Computed values

With GGA-PBEsol, we obtain for Y₂Ni₂SiTe (R3m) an electron effective mass m* of 0.48 m_e.

With PET-MAD-S 1.6 (machine-learned potential), we obtain for InAlPAs (Pmm2) (+1.5% shear deformation between [100] and [001]) a strain energy Es of 0.847 meV per atom and a shear stress τ of 0.723 GPa.

Calculations on cuprite dicopper oxide (+3% shear deformation between [001] and [110]) with rigid-ion Morse (force field) yield a lowest optical-branch frequency at the BZ center (negative for an imaginary mode) of -37.75 1/cm.

Calculations on fluorite-type barium dichloride with GGA-PBE yield a calculated direct band gap of 5.647 eV.

Calculations on Pb₂SnHf₃O₉ (P-3m1) with GGA-PBE (remark: doubtful: it includes the strain energy of another functional's geometry) yield a heat of formation of -2.53 eV per atom.

Calculations on cubic BiAlO₃ with GGA-PBEsol yield a lattice parameter a of 3.761 Å, a crystal density of 8.864 g/cc and a mean nearest-neighbour distance of 2.036 Å. In experiments on BiAlO3 (perovskite, R3c), the density is 8.201 g/cm³ (from unit-cell volume).

Calculations on Si5Ge3 (P-43m) (at 1.5 GPa) with PET-MAD-S 1.6 (machine-learned potential) yield a cell volume per atom of 20.7 Å^3/atom.

With GFN1-xTB (tight binding), we obtain for Ge3Sn3Si2 (Cm) (at 1.5 GPa) a cell volume per atom of 26.9 Å^3/atom.

Calculations on PbSi3C2Ge2 (P3m1) with rev-vdW-DF2 yield a heat of formation of 0.26 eV per atom.

With SCAN, we obtain for Al₂Ir (P4/mmm) (remark: doubtful: it includes the strain energy of another functional's geometry) a heat of formation of -0.84 eV per atom.

With GGA-PBEsol, we obtain for RuIr₂NbO₈ (Cmm2) a heat of formation of -1.42 eV per atom.

Calculations on tantalum(V) oxide (Cm) (+1.5% shear deformation between [010] and [001]) with GGA-PBEsol yield a harmonic average of the effective mass of holes over crystal directions of 2.284 m_e, a strain energy Es of 0.562 meV per atom and a shear stress τ of 0.935 GPa.